DFT results

Formula  Case  Method  Nearest nonbonded approach of adsorbate C to surface H [Å]
hexafluoroacetylacetone (enol) adsorbed on 4H-SiC(0001), with one H on each top Si atom  coverage 1.02 per nm², intact  r2SCAN+rVV10  2.77